| compound | symmetry | method | θ_D from the mean sound velocity [K] |
|---|---|---|---|
| YbBr2 | Pnnm, #58 | PBEsol | 151.9 |